Computed values

Task: estimate the HSE06 hybrid DFT result for the Y–N complex (Y_Zr–N_O) in monoclinic zirconia (charge -1, spin 1/2, on the O site with 4 Zr at a mean 2.21 Å, about C1 symmetry, nucleus: O with 3 Zr at 2.14 to 2.21 Å and 1 Y at 2.25 Å, 2.75 Å from the atom with the most spin) (remark: this charge is never the stable one).
Answer: p contribution to the site's PAW-sphere spin magnetisation 0.019 electrons

Q: What does HSE06 hybrid DFT give for the vacancy–Hf complex (V_Al–Hf_Al) in α-alumina [No. 167] (charge +2, spin 2, about C1 symmetry, nucleus: O with 4 Al at 1.89 to 2.04 Å, 5.11 Å from the atom with the most spin) (remark: the ground state is unsure)?
A: The p contribution to the site's PAW-sphere spin magnetisation is 0.201 electrons.

Q: What does HSE06 hybrid DFT give for the Zr–Y complex (Zr_Hf–Y_Hf) in ferroelectric orthorhombic hafnium oxide (charge +1, spin 1, about C1 symmetry, nucleus: O with 2 Hf at 2.10 to 2.14 Å, 1 O at 2.31 Å and 1 Y at 2.37 Å, 4.39 Å from the atom with the most spin) (remark: the electron may be partly the host's own)?
A: The p contribution to the site's PAW-sphere spin magnetisation is 0.491 electrons.

Q: What does HSE06 hybrid DFT give for the Be–Mn complex (Be_i–Mn_Ga) in wurtzite gallium nitride (charge +2, spin 2, about Cs symmetry, nucleus: N with 1 Mn at 1.93 Å and 3 Ga at 1.97 to 1.98 Å, 1.93 Å from the atom with the most spin)?
A: The p contribution to the site's PAW-sphere spin magnetisation is -0.086 electrons.

Task: estimate the HSE06 hybrid DFT result for the Sc–Be complex (Sc_Al–Be_Al) in wurtzite aluminum nitride [No. 186] (charge 0, spin 1/2, about C1 symmetry, nucleus: N with 4 Al at 1.89 to 1.90 Å, 2.87 Å from the atom with the most spin).
Answer: p contribution to the site's PAW-sphere spin magnetisation 0.033 electrons

Task: estimate the HSE06 hybrid DFT result for Fe on Ga's site next to Mg on Ga's site in β-Ga2O3 [C2/m] (charge -1, spin 5/2, on the Ga site with 6 O at a mean 2.00 Å and the Ga site with 6 O at a mean 2.00 Å, about C1 symmetry, nucleus: O with 2 Ga at 1.83 to 1.84 Å and 1 Fe at 1.98 Å, 1.98 Å from the atom with the most spin).
Answer: p contribution to the site's PAW-sphere spin magnetisation 0.075 electrons

Task: estimate the HSE06 hybrid DFT result for substitutional Ag on the Hf site (Ag_Hf) in HZO (HfZrO4) [No. 7] (polar orthorhombic phase, Hf and Zr in alternate (001) planes, charge 0, spin 1/2, about C1 symmetry, nucleus: O with 2 Hf at 2.10 to 2.14 Å, 1 Zr at 2.19 Å and 1 O at 2.20 Å, 2.2 Å from the atom with the most spin).
Answer: p contribution to the site's PAW-sphere spin magnetisation 0.300 electrons

Task: estimate the HSE06 hybrid DFT result for Ti on Y's site in cubic Y2O3 [Ia-3] (charge +2, spin 1/2, on the Y site with 6 O at a mean 2.28 Å, about C1 symmetry, nucleus: O with 3 Y at 2.25 to 2.36 Å, with the most spin).
Answer: p contribution to the site's PAW-sphere spin magnetisation 0.654 electrons

Q: What does HSE06 hybrid DFT give for a substitutional Cu impurity at the B site in c-BN (charge +1, spin 3/2, about Td symmetry, nucleus: N with 3 B at 1.54 Å and 1 Cu at 1.80 Å, 1.8 Å from the atom with the most spin, mean of 4 alike)?
A: The p contribution to the site's PAW-sphere spin magnetisation is 0.295 electrons.

Q: What does HSE06 hybrid DFT give for substitutional Fe on the Hf site (Fe_Hf) in hafnium silicate (HfSiO4) [No. 141] (charge +1, spin 7/2, about C1 symmetry, nucleus: O with 1 Si at 1.61 Å and 1 Hf at 2.20 Å, 2.43 Å from the atom with the most spin)?
A: The p contribution to the site's PAW-sphere spin magnetisation is 0.321 electrons.

Q: What does HSE06 hybrid DFT give for the Ga–As complex (Ga_Si–As_Si) in α-quartz silica (charge -1, spin 1/2, about C1 symmetry, nucleus: O with 1 Si at 1.62 Å and 1 As at 1.75 Å, 1.75 Å from the atom with the most spin) (remark: this charge is never the stable one)?
A: The p contribution to the site's PAW-sphere spin magnetisation is 0.029 electrons.